## bare Ru(0001) surface, surface Ru atom (bonded to 9 Ru, and to Ti of the adsorbate; level with the adsorbate-free surface's top heavy atom; one of 2 alike) beside the adsorbed product of the step TiCl2* → TiCl* + Cl* (earlier: TiCl4 dissociates at its bond to Cl, then the fragment gives Cl to the face), at a coverage of 0.99/nm²
RPBE ΔSCF on r2SCAN+rVV10 geometries results
remark: its lab check passed, but had no case like this; the product may have lower forms
Ru 3d5/2 BE (vs. E_F, one-point calibration to experiment): 279.55 eV
Ru 3d5/2 chemical shift referenced to the substrate's own Ru 3d5/2 line: -0.44 eV

## bare, unpassivated (110) RuAl, surface Ru atom (bonded to 6 Al and 4 Ru, and to 2 Cl of the adsorbate; 0.2 Å above the adsorbate-free surface's top heavy atom) beside reacted SOCl2 (split into OS (on Al and Ru) and 2 × Cl (on Al and Ru)), at a coverage of 1.00/nm²
r2SCAN ΔSCF on r2SCAN+rVV10 geometries results
remark: its lab check passed, but had no case like this; its calibration, in a metal, may not carry over; other products may be lower
Ru 3d5/2 BE (vs. E_F, one-point calibration to experiment): 278.83 eV